Computed values

formula & case & functional & remark & E$_{ads}$ before reaction (negative = bound) [eV] & net reaction energy including product desorption, relative to the separated reactants [eV] & ΔE$_{rxn}$ (separated reactants → adsorbed products, before desorption) [eV] & E$_{des}$(product) [eV] \\
\hline
SnF$_{4}$(001) surface & ligand transfer F* + AlCl(CH3)2 → CH3* + AlFCl(CH3), which hands CH3 to a top Sn atom (originally bonded to 6 F), cell area 1.65 nm² & RPBE//r²SCAN+rVV10 & not checked against measurements & 0.23 & -1.69 & -1.78 & 0.10 \\